- In vacancy near the Al₂O₃/As-terminated In₀.₅Ga₀.₅As(001) interface, interface 2 (lower, As-terminated In₀.₅Ga₀.₅As (001) vs Al₂O₃), 5.4 Å into In₀.₅Ga₀.₅As, site with 4 As bonds: hybrid DFT (HSE06) (remark: one site in one model; a metastable level; this method missed its lab check) defect transition level above the valence band of In₀.₅Ga₀.₅As for charge 0 → -1, without lattice relaxation after the transition 0.28 eV, E(q = -1, geometry of q = 0) − E(q = -1, relaxed geometry) 0.20 eV, defect transition level above the valence band of In₀.₅Ga₀.₅As for charge -1 → 0, without lattice relaxation after the transition -0.10 eV, E(q = 0, geometry of q = -1) − E(q = 0, relaxed geometry) 0.18 eV, configuration coordinate displacement ΔQ for the 0/-1 transition 4.5 amu^½ Å